Calculated properties

Calculations on the (Sn_Si + Pt_Si) complex in diamond cubic elemental silicon (most stable geometry for each charge state) with r²SCAN (remark: the spin is unsure) yield a transition level above valence band (+1/0) of 0.25 eV, a pressure coefficient of the transition level's height above the valence band (+1/0) of -7 meV/GPa and a pressure coefficient of the transition level's depth below the conduction band (+1/0) of -11 meV/GPa. Calculations on a shorted capacitor of polar (Pca21) Hf0.5Zr0.5O2 (001) between RuAl(110) electrodes (8 cation planes thick, ordered alloy, CsCl-type RuAl strained to fit the film, abrupt single-domain model, polarization counted from cubic fluorite, with 1/2 H added for each outermost cation at its top interface, polarized toward the top interface) with PBEsol on r2SCAN+rVV10 geometries (remark: not checked against measurements; includes any change in the interface's reconstruction) yield an energy change from the stoichiometric interface (relative to H2 at 0 K, uncorrected) of -0.65 eV per H added. Calculations on an In atom (neighbours O at 2.10, 2.13, 2.14, 2.15 and 2.25 Å; nearest metal In at 3.17 Å; 7.23 Å from the defect) at an O vacancy holding one H (charge 0; as H on metal; the missing O was bonded to 2 In and 1 Ga; nearest metals Ga at 2.0 Å, In at 2.0 Å, In at 2.1 Å, In at 3.7 Å and Ga at 3.7 Å) in amorphous In-Ga-O with In:Ga = 1:1 with LAK on r2SCAN geometries (remark: not checked against measurements; a learned potential made the glass; it may ionize in a larger cell; the isotropic part lacks core polarization; this form is never the stable one in HSE06) yield an isotropic ¹¹⁵In hyperfine coupling of 88.0 MHz, a principal ¹¹⁵In hyperfine value (smallest in size) of 87.0 MHz, a principal ¹¹⁵In hyperfine value (middle in size) of 88.0 MHz and a principal ¹¹⁵In hyperfine value (largest in size) of 89.0 MHz. With CCSD(T)//ωB97X-D3(BJ), we obtain for the gas-phase dissociative electron attachment e⁻ + Si(tBu)Cl3 → SiCl3⁻ + tBu (remark: not checked against measurements) a thermochemical threshold energy at 0 K of 0.84 eV.